CaLaAu10 [Pmmm] by DFT (r2SCAN) -> magnitude of e²qQ/h at the La site 54.5 MHz, highest NQR transition frequency for La 11.7 MHz
Ca2MgRh4Ga3 [P-4m2] by DFT (r2SCAN) -> avg. Bader charge (Ca) 1.44 e, avg. Bader charge (Mg) 1.50 e, avg. Bader charge (Rh) -1.22 e, avg. Bader charge (Ga) 0.16 e
barium bromate (Ba(BrO3)2) [Fdd2] by DFT (r2SCAN) -> hole effective mass along the a axis 4.4 m_0, hole mass parallel to the c-axis 13 m_0, effective hole mass parallel to b 16 m_0
CdBe2F6 [C2/c] by DFT (r2SCAN) -> electron effective mass mn* (density of states) 0.74 m_0, effective conduction band density of states (300 K) 1.6e+19 cm⁻³, energy distance from the lowest conduction band to the next 2.15 eV, hole effective mass mh* 3.8 m_0, hole density-of-states effective mass 7.1 m_0, valence band effective density of states Nv at room temperature 4.8e+20 cm⁻³